Simulation summary

We ran harmonic transition-state theory on r2SCAN+rVV10//rev-vdW-DF2 on the reaction Ru(Me-amd)* + H* → Ru* + HMe-amd* on Ru(0001) (HMe-amd: N,N'-dimethylacetamidine, Me-amd: N,N'-dimethylacetamidinate) (remark: the same calculation in rev-vdW-DF2 missed its lab check on barriers; the saddle is only one stage's, and another may be higher; DFT didn't follow the whole path) and found that its base-10 logarithm of the per-site forward rate constant in s⁻¹ at 200 °C and unit coverages is -3.5, its base-10 logarithm of the per-site forward rate constant in s⁻¹ at 300 °C and unit coverages is -0.6, its base-10 logarithm of the per-site forward rate constant in s⁻¹ at 400 °C and unit coverages is 1.4 and its log10(k_rev/s⁻¹) at 300 °C, per site at unit coverages is 2.6.
When a single F-for-O substitution in an amorphous InGaZnO4 model obtained by cooling at 270 K ps⁻¹ (at an O site originally bonded to Ga at 1.84 Å, Zn at 1.98 Å, Zn at 2.15 Å, In at 2.20 Å) is calculated with hybrid DFT (HSE06) (remark: a learned potential made the glass; not checked against measurements; one site in one model), the energy of reaction of ½F2 with the oxygen vacancy of charge 0 to give a filled site of charge +1 (Fermi level at the bottom of the conduction band, negative if energetically favourable) is -4.19 eV and the energy of reaction of ½F2 with the oxygen vacancy of charge +2 to give a filled site of charge +1 (Fermi level at the bottom of the conduction band, negative if energetically favourable) is -4.98 eV.
When gaseous ZnEt2(NMe3) (name: diethyl(trimethylamine)zinc) is calculated with ωB97M-V//ωB97X-D3(BJ), the C 2p character of the orbital vacated on vertical ionization is 78 %, the H 1s character of the orbital vacated on vertical ionization is 10 %, the C 2s character of the orbital vacated on vertical ionization is 6 %, the proportion of the orbital vacated on vertical ionisation lying outside the occupied shells of the free atoms is 4 % and the root-mean-square (RMS) radius of the orbital from which the electron is removed in vertical ionization is 2.2 angstrom.
When the reaction Ge2H6(g) → GeH3* + GeH3* (dissociative adsorption; GeH3 goes to the Si atom and GeH3 to the Ge atom) at the two atoms of one dimer (bare Si and bare Ge) on H-precovered Si0.5Ge0.5(001)-(2×1), reaction site excepted, under −2.0% epitaxial strain to match Si (2.36 nm² cell) is calculated with RPBE//r2SCAN+rVV10 (remark: r2SCAN+rVV10 missed its lab check on barriers; a lower path may exist; one random arrangement of the alloy), the ΔE‡ (from the adsorbed state) is 0.62 eV, the E_TS − E(separated reactants) is 0.82 eV and the overall barrier height, largest energy difference between any state and a later, higher one is 0.82 eV.
We ran rev-vdW-DF2 on the band of the symmetric Ge-H stretch of GeH3 bonded to Si (one mode per cell) at the reacting site after the step GeH4(g) → GeH3* + H* (at the two atoms of one dimer (bare Si and bare Si)) on clean Si0.25Ge0.75(001)-2×1 (2.5 nm² cell) (remark: not checked against measurements; the product may have lower forms) and found that its infrared intensity per cell for polarization perpendicular to the surface is 16 km/mol.
We ran ωB97M-V without VV10//ωB97X-D3(BJ) on gaseous Mg(OMe) (name: methoxomagnesium) and found that its μ is 1.90 D.
When H3PO4-induced splitting of Ge(OH)3-OGeH3 (GeO2 model cluster) at its Ge–O bond under aqueous conditions (3 further explicit waters, etchant at 1 mol/L, associative path) is calculated with LC-ωPBE-D3(BJ)/SMD//B3LYP-D4 (remark: this method missed its lab check), the Gibbs energy of activation at 25 °C taken as the largest increase from the reactants or any preceding minimum is 39.8 kJ/mol and the log10(k_Eyring/s⁻¹) per bond at 25 °C with 1 mol/L etchant is 5.8.
When an isolated neutral Rb–Rb atom pair (lowest electronic state found, head-on collision, by centre-of-mass energy) is calculated with scalar-relativistic ωB97M-V (remark: not checked against measurements), the r_min at 1 eV is 2.622 angstrom, the r_min at 3 eV is 2.296 angstrom, the r_min at 10 eV is 1.919 angstrom, the r_min at 30 eV is 1.572 angstrom, the r_min at 100 eV is 1.200 angstrom and the r_min at 300 eV is 0.893 angstrom.
When the reaction [C5H7O2]* + MoO2Cl2 → Cl* + [C5H7O2]MoO2Cl at a full inhibitor layer of acetylacetone (enol) (bound by Hacac + NH2* → C5H7O2* + NH3; 3.4 per nm²) on amorphous Si3N4 with 4.3 NH2 and 4.3 NH per nm² (1.16 nm² cell) is calculated with rev-vdW-DF2//r2SCAN+rVV10 (remark: not checked against measurements; its edge-sharing tetrahedra may be unusually reactive; one patch of a glass that a learned potential made; the slab has a lower form), the E(adsorbed products) − E(separated reactants) is 0.13 eV and the energy of the separated products relative to the separated reactants is -0.02 eV.
We ran optB88-vdW//r2SCAN+rVV10 on the reaction MoF6 → MoF5* + F* at a full inhibitor layer of acetic acid (bound by AcOH + OH* → C2H3O2* + H2O; 3.4 per nm²), less one molecule per cell, on a-SiO2 (4.1 OH/nm²) (1.45 nm² cell) (remark: not checked against measurements; an unconfirmed saddle; one patch of a glass that a learned potential made; the slab has a lower form) and found that its energy of the transition state with respect to the separated reactants is 0.87 eV and its barrier height measured from the adsorbed state is 1.17 eV.
When Mo(N(CH3)2)4 adsorbed on Mo(110) precovered with 24.0 B per nm² (1.75 nm² cell) is calculated with r2SCAN+rVV10//rev-vdW-DF2 (remark: the same calculation in rev-vdW-DF2 missed its lab check on clean surfaces; the search may have missed a lower arrangement of the layer), the energy of adsorption (negative = exothermic) is -4.43 eV.
When the (H_i + H_i) complex in hexagonal lanthanum(III) oxide (charge +2, on the O site with 4 La at 2.37 to 2.45 Å) is calculated with DFT (r2SCAN) (remark: such values missed their lab check, which had only other elements), the initial-state La 3d BE shift vs. pristine bulk (one atom, 2.1 Å from defect center) is 0.18 eV, the La 3d binding energy shift from the defect-free crystal in the initial-state approximation, for one atom 2.7 Å from the defect centre (lower value of 2 site types at this distance) is 0.23 eV, the initial-state La 3d core-level binding energy shift relative to the pristine crystal, averaged over 2 atoms at 2.7 Å from the defect center (higher value of 2 inequivalent site types at that distance) is 0.42 eV and the initial-state La 3d BE shift vs. pristine bulk (one atom, 3.9 Å from defect center) is 0.22 eV.
When gaseous LaMe2 (name: dimethyllanthanum) is calculated with ωB97X-D3(BJ), the central atom–ligand distance d(La–C) is 2.485 angstrom and the angle C-La-C is 109 degrees.
We ran PBEsol on rescaled r2SCAN geometries on a freestanding [100]-oriented nanowire, 1.27 nm in diameter, of aluminium [Fm-3m] (32 atoms per repeat) and found that its Fermi-level DOS per atom is 0.646 states/(eV atom).
When a cluster of 3 Pd atoms on Si(111) with each top Si atom bonded to one CH3 (lowest form found, unreacted with the surface) is calculated with r2SCAN+rVV10 (remark: this method missed its lab check; rests on an intact structure that is metastable against reacting with the surface), the average binding energy per atom of the supported cluster, free-atom reference (positive = bound) is 1.99 eV.
We ran harmonic transition-state theory on RPBE//rev-vdW-DF2 on the surface reaction AlH2Cl_ads → AlH2_ads + Cl_ads on CoAl(110), Al/Co termination and found that its log10 of the rate constant of the forward reaction in s⁻¹ at 200 °C is 0.6, its log10 of the rate constant of the forward reaction in s⁻¹ at 300 °C is 2.6, its log10 of the rate constant of the forward reaction in s⁻¹ at 400 °C is 4.0, its log10(k_rev/s⁻¹) at 300 °C, per site at unit coverages is 10.1 and its log₁₀ of the surface reaction probability per collision from the gas phase at 300 °C is 0.0.